Calculated properties

La8IrPt2C [P2/m, #10]
functional: r²SCAN
unscreened plasma energy of free electrons: 1.86 eV
least unscreened plasma energy over polarisations: 1.52 eV
lowest plasmon: 11.01 eV
plasmonic quality −ε1/ε2 at 633 nm: 0.05
sunlight absorbed by an opaque piece: 47 %
daylight through a 10 nm film: 35 %

VZnSn4 [P4/mcc]
functional: r²SCAN
largest spin moment within a sphere: 1.64 μB

alpha-palladous chloride
functional: r2SCAN+rVV10
field gradient Vzz (Cl): -19.2 ×10²¹ V/m²
field gradient's asymmetry (Cl): 0.24
quadrupole coupling size (Cl): 37.9 MHz
highest NQR line (Cl): 19.1 MHz

BaSrCdAsP [Cmc21, #36]
functional: r2SCAN+rVV10
energy of formation: -1.15 eV per atom